Computed values

Within r2SCAN+D3(BJ), an iron substitutional on copper in CuAs₂Se (space group P3m1) (1 of 9 replaced) is found to have an electronic DOS in a window of about ±0.4 eV centered on the Fermi energy of 0.392 states/eV per atom, a spin polarisation of the electronic states near the Fermi level of 5.55 %, a total magnetization of the cell of 3.354 Bohr magnetons and a largest on-site spin moment of 3.268 Bohr magnetons.

Cd substituting for Ge in Hf3Ge2 (space group P4/mbm) (1 in 12) was studied in r2SCAN, where its electronic DOS in a window of about ±0.4 eV centered on the Fermi energy equals 0.633 states/eV per atom.

Nb₄NiGa (space group P4/mcc) was studied in PBEsol, where its electronic DOS in a window of about ±0.4 eV centered on the Fermi energy equals 0.850 states/eV per atom.

An arsenic substitutional on bismuth (site 3 of 3) in Y₄SbBi₃ (space group P2/c) (1 of 12 replaced) was studied in HSE06 (remark: doubtful), where its electronic DOS in a window of about ±0.4 eV centered on the Fermi energy equals 0.092 states/eV per atom.

Within HSE12s, a zirconium substitutional on scandium in Sc₃RhPt₃ (space group R3̄) (dopant: Zr, 16.7%) is found to have an electronic DOS in a window of about ±0.4 eV centered on the Fermi energy of 0.404 states/eV per atom.

An oxygen substitutional on nitrogen (site 3 of 3) in Ga₂NAs (space group Pm) (1 of 6 replaced) was studied in HSE06, where its electronic DOS in a window of about ±0.4 eV centered on the Fermi energy equals 0.115 states/eV per atom.

Within HSE12, an atomically thin sheet of GeSbTe₃ is found to have an electronic DOS in a window of about ±0.4 eV centered on the Fermi energy of 0.382 states/eV per atom.

An arsenic substitutional on antimony in Sc₂SbSe (space group P6̄m2) (1 of 12 replaced) was studied in TASK, where its electronic DOS in a window of about ±0.4 eV centered on the Fermi energy equals 0.408 states/eV per atom.